| formula | space group | case | method | remark | result |
|---|---|---|---|---|---|
| monoclinic HfO2 | P21/c | interstitial Fe, charge -1, spin 1/2, about C1 symmetry, nucleus: Hf with 7 O at 2.08 to 2.28 Å and 1 Fe at 2.74 Å, 2.74 Å from the atom with the most spin | HSE06 | - | net spin on the atom (in its Voronoi cell) -0.114 electrons; net s spin on the atom (in its PAW sphere) -0.001 electrons; net p spin on the atom (in its PAW sphere) -0.002 electrons; net d spin on the atom (in its PAW sphere) -0.099 electrons |
| wurtzite-type GaN with zinc substituted on 33.3% and tantalum on 16.7% of the cation sites | - | fully relaxed Ga₂₄Zn₁₆Ta₈N₄₈ supercell, one special quasi-random structure | r2SCAN+rVV10 | - | density 6.993 g/cm³; effective polar phonon frequency (perpendicular to c) 502 cm-1; effective polar phonon frequency (along c) 447 cm-1 |
| gas-phase NbF₅⁺ production via e⁻ + NbF₅(NH₃) → NbF₅⁺ + NH₃ + 2e⁻ | - | - | B2GP-PLYP-D3(BJ)//ωB97X-D3(BJ) | not checked against measurements | thermochemical threshold energy at 0 K 14.45 eV |
| cubic Nb | Im3̄m | exchange of a solute In atom with a neighboring Nb vacancy, jump distance 2.86 Å, fractional displacement (0.5, 0.5, 0.5) | RPBE | not checked against measurements | energy barrier 0.68 eV |
| wurtzite GaN | P63mc | Sn on Ga's site next to a vacancy of N, charge +2 | r²SCAN | such values missed their lab check, which had only other elements | initial-state Ga 2p binding-energy shift from the perfect crystal (mean over 2 atoms 2.5 Å from the defect's centre) 1.55 eV; initial-state Ga 2p binding-energy shift from the perfect crystal (one atom 2.6 Å from the defect's centre) 1.58 eV; initial-state Ga 2p binding-energy shift from the perfect crystal (one atom 3.1 Å from the defect's centre) 0.78 eV |
| V_O defect in amorphous In-Ga-Zn oxide, In/Ga/Zn = 1/1/2 | - | 162-atom cell, configuration 7, Fermi energy at the conduction band edge, ½O₂ reference | HISS | a learned potential made the glass; not checked against measurements; corrected for the glass's own relaxation | lowest formation energy plus long-range migration barrier (charge +2) 4.85 eV |
| reaction Ru(dmpd)2* → Ru(dmpd)* + dmpd* on Ru(10-11) | - | dmpd: 2,4-dimethylpentadienyl | rev-vdW-DF2 | this method missed its lab check; the path may rise further; only an estimate, as no saddle converged | activation barrier from the adsorbed reactant 0.45 eV; energy of the transition state relative to the gas-phase reactant -0.84 eV |
| amorphous In-Ga-Zn-O (In:Ga:Zn = 3:2:1) | - | O atom (bonded to 4 In; 3.47 Å from the defect) at interstitial H (charge -1; as H on metal; nearest metals In at 1.9 Å, In at 1.9 Å, Zn at 2.7 Å, In at 3.2 Å and In at 3.3 Å) | r²SCAN | such values missed their lab check; a learned potential made the glass; usually not the lowest form at this charge | quadrupole coupling C_Q of ¹⁷O -2.08 MHz; field-gradient asymmetry η 0.48 |
| SiOCH model surface of methylated a-SiO₂ (2.8 Si-CH₃/nm², 1.4 OH/nm²) | - | imidazole adsorbed, 10 Pa gas pressure, 1.45 nm² cell | transition-state theory on rev-vdW-DF2//r2SCAN+rVV10 | not checked against measurements; one patch of a glass that a learned potential made; the slab may have a lower form | log10 of the equilibrium fractional coverage by the intact molecule, ignoring reactions (250 °C) -4.0 |
| isolated He⁰–Rb⁰ atom pair | - | energetically most favorable electronic state identified | scalar-relativistic r2SCAN | - | highest occupied orbital energy (0.7 Å apart) -3.01 eV; highest occupied orbital energy (0.8 Å apart) -3.07 eV; highest occupied orbital energy (0.9 Å apart) -3.01 eV; highest occupied orbital energy (1 Å apart) -2.83 eV; highest occupied orbital energy (1.1 Å apart) -2.66 eV; highest occupied orbital energy (1.2 Å apart) -2.53 eV |
| the gas-phase reaction MoO2Br → MoOBr + O | - | - | a collision-limit estimate on r2SCAN-D4//PBE0-D3(BJ) with Lindemann falloff | not checked against measurements | log10 of an upper bound on the rate constant in s⁻¹ (300 °C, in 100 Pa of N2) -43.0 |
| CH₂CCH₂* → CH₂CCH* + H* on Cu(111) | - | - | RPBE//rev-vdW-DF2 | the reactant is unbound in this method, so this means little | activation barrier from the adsorbed reactant 1.17 eV |